Simulation summary

VB4 (Immm) was studied in PBEsol, where its lowest zone-center optical phonon frequency (negative if imaginary) equals 419.2 cm-1.

Within Stillinger-Weber (force field), Cd5HgSSe5 (R3) is found to have a lowest zone-center optical phonon frequency (negative if imaginary) of 69.50 cm-1.

Ti2Mn4Al3 (P-3m1) was studied in PET-OMat-S (machine-learned potential), where its lowest zone-center optical phonon frequency (negative if imaginary) equals 138.4 cm-1.

Within MACE-MPA-0 (machine-learned potential), NbMo2O8 (C2/m) is found to have a lowest zone-center optical phonon frequency (negative if imaginary) of -101.7 cm-1.

MnPd2Co3 (C2/m) was studied in PBEsol, where its lowest zone-center optical phonon frequency (negative if imaginary) equals 104.5 cm-1.

Within PET-OMat-S (machine-learned potential), MnFePtNi (Pmmm) is found to have a lowest zone-center optical phonon frequency (negative if imaginary) of 130.0 cm-1.

CS2 (P42/mnm) (at 3 GPa) was studied in rVV10, where its lowest zone-center optical phonon frequency (negative if imaginary) equals 84.51 cm-1.

Within EAM (force field), Zr5MoCu2 (I4/mmm) (remark: doubtful: it relaxed to a cell whose proportions differ from the given one's by over 8%) is found to have a lowest zone-center optical phonon frequency (negative if imaginary) of 113.6 cm-1.

Within PET-MAD-S 1.6 (machine-learned potential), Sr4Zn3Si (Pmm2) is found to have a lowest zone-center optical phonon frequency (negative if imaginary) of 53.27 cm-1.

Sc2Pt8P (P4/mmm) was studied in SevenNet-l3i5 (machine-learned potential), where its lowest zone-center optical phonon frequency (negative if imaginary) equals 51.26 cm-1.

La2Rh3Hg (R-3m) was studied in PBEsol, where its lowest zone-center optical phonon frequency (negative if imaginary) equals 37.67 cm-1.

Within PET-OMat-S (machine-learned potential), AuGeSb (F-43m) is found to have a lowest zone-center optical phonon frequency (negative if imaginary) of 80.71 cm-1.

YbMn2Sn2 (I4/mmm) was studied in PBEsol (remark: not the ground state), where its lowest zone-center optical phonon frequency (negative if imaginary) equals 67.50 cm-1.

Pt4Au2Ag3 (C2/m) was studied in PBEsol, where its lowest zone-center optical phonon frequency (negative if imaginary) equals 61.05 cm-1.

C18H10Br2N2O4 (P21/c) (at 2 GPa) was studied in PET-MAD-S 1.6+D3(BJ) (machine-learned potential) (remark: doubtful: the cell's symmetry or starting geometry may have kept it from a lower structure), where its lowest zone-center optical phonon frequency (negative if imaginary) equals 38.26 cm-1.

TiMnRh2 (P4/mmm) was studied in MACE-MPA-0 (machine-learned potential) (remark: not the ground state), where its lowest zone-center optical phonon frequency (negative if imaginary) equals 130.3 cm-1.

FrK2Ag3Sb2 (R-3m) was studied in PBEsol, where its lowest zone-center optical phonon frequency (negative if imaginary) equals 40.68 cm-1.

Within PET-OMat-S (machine-learned potential), Hf2Fe2Ir2TlGa (P-4m2) is found to have a lowest zone-center optical phonon frequency (negative if imaginary) of 59.57 cm-1.

MnTiZr6 (P-6m2) was studied in MACE-MPA-0 (machine-learned potential), where its lowest zone-center optical phonon frequency (negative if imaginary) equals -27.04 cm-1.

ordered In0.8Al0.2Sb0.8As0.2 (R3m) was studied in MACE-MPA-0 (machine-learned potential), where its lowest zone-center optical phonon frequency (negative if imaginary) equals 26.39 cm-1.

TiPdCuIn (F-43m) was studied in PBEsol, where its lowest zone-center optical phonon frequency (negative if imaginary) equals 117.0 cm-1.

ordered Cd0.5Hg0.5S0.25Te0.75 (P3m1) was studied in PBEsol, where its lowest zone-center optical phonon frequency (negative if imaginary) equals 16.49 cm-1.

Within PBEsol, BaScGeF (P4/nmm) is found to have a lowest zone-center optical phonon frequency (negative if imaginary) of 55.27 cm-1.

Within PET-OMat-S (machine-learned potential), ZrTa3Si3Ge (Pm) is found to have a lowest zone-center optical phonon frequency (negative if imaginary) of 102.6 cm-1.

Within MACE-MPA-0 (machine-learned potential), Ca3CdO4 (Pmmm) is found to have a lowest zone-center optical phonon frequency (negative if imaginary) of 103.7 cm-1.

Within MACE-MPA-0 (machine-learned potential), MnRuRhGe (F-43m) is found to have a lowest zone-center optical phonon frequency (negative if imaginary) of 185.6 cm-1.

Mn6PtPd (Fm-3m) was studied in PET-OMat-S (machine-learned potential), where its lowest zone-center optical phonon frequency (negative if imaginary) equals -55.32 cm-1.

Within HSE06, MgCoPb (P4/nmm) is found to have a lowest zone-center optical phonon frequency (negative if imaginary) of 74.54 cm-1.

ordered Zn0.25Hg0.75S (R3m) was studied in PET-OMAD-S (machine-learned potential), where its lowest zone-center optical phonon frequency (negative if imaginary) equals 19.32 cm-1.

monoclinic ferrocene (C10H10Fe) (at 2 GPa) was studied in HSE06+D3(BJ), where its lowest zone-center optical phonon frequency (negative if imaginary) equals 57.79 cm-1.

Within MACE-MPA-0 (machine-learned potential), ordered Ga0.8Al0.2As (I-4) (+1.5% biaxial strain in the (001) plane, other dimensions held) is found to have a lowest zone-center optical phonon frequency (negative if imaginary) of 84.29 cm-1.

Within PBEsol, Cu5Fe (Cmmm) is found to have a lowest zone-center optical phonon frequency (negative if imaginary) of 152.8 cm-1.